Calculated properties

Calculations on a (11-20)-cut slab of PdTe (about 10 Å thick, with Pt for the outermost Pd) with LDA yield a vacuum work function of 4.96 eV. With vdW-DF-cx, we obtain for a (001) slab of TiTaSb (I4/mmm) (7.1 Å film) a vacuum work function of 3.36 eV. With HSE06, we obtain for the (110) surface of MgLa2Zn (P4/mmm) (8.0 Å film) a vacuum work function of 3.10 eV. With HSE06, we obtain for a (110) slab of CoPt2Pd (P4/mmm) (7.6 Å film) (remark: doubtful: the run may have ended in a false, metastable or unconverged electronic or spin state) a vacuum work function of 5.02 eV.